[WC] LaBa3 (P4/mmm): volume = 46.7 Å³ per atom
[MACE-MPA-0 (machine-learned potential)] Cu3Mg2S4Te (R3m): shear modulus (Hill average) = 11.42 GPa, Young's modulus (Hill average) = 31.83 GPa, elastic constant C11 = 74.66 GPa, elastic constant C12 = 47.48 GPa, elastic constant C13 = 30.99 GPa, elastic constant C33 = 79.25 GPa
[r2SCAN meta-GGA] AlNi2Mg (P4/mmm) (remark: without LO-TO splitting): top optical phonon = 365 cm⁻¹
[PET-OMat-S (machine-learned potential)] NiFeHf4 (P4/mmm): bulk modulus = 126 GPa
[PET-MAD-S 1.6 (machine-learned potential)] Ga4CdMgO8 (F-43m): shear modulus (Hill average) = 63.99 GPa, Young's modulus (Hill average) = 171.4 GPa, elastic constant C11 = 222.2 GPa, elastic constant C12 = 155.6 GPa, elastic constant C44 = 98.87 GPa, Poisson's ratio (Hill average) = 0.339
[mBEEF] NiFe3Ti8 (P422): volume = 14.7 Å³ per atom
[DFT (PBEsol)] GaAgZnCa (F-43m): elastic Debye temperature = 142.7 K
[HSE06 hybrid DFT] InZnCuTi (Pmmm) (remark: doubtful: it relaxed to a cell whose proportions differ from the given one's by over 8%): energy of formation = -0.10 eV per atom
[MACE-MPA-0 (machine-learned potential)] Al6CuPt (P4/mmm): elastic constant C44 = 14.10 GPa, Poisson's ratio (Hill average) = 0.407, longitudinal speed of sound in a polycrystal = 4.936 km/s, transverse speed of sound in a polycrystal = 1.952 km/s, elastic Debye temperature = 267.8 K
[r2SCAN meta-GGA] InCdRbBr6 (P312): mean electron mass = 0.59 electron masses
[PET-OMAD-S (machine-learned potential)] SrCaRh4Sn4 (Cmmm), +3% uniaxial strain along [001] (remark: without LO-TO splitting): top optical phonon = 229 cm⁻¹
[HSE06 hybrid DFT] NbHf2Si (P4/mmm): lowest optical phonon at the zone centre (negative if imaginary) = 94.59 cm⁻¹